## GaCuMg6 in I4/mmm
SevenNet-0 (machine-learned potential) results
formation enthalpy: -0.05 eV/atom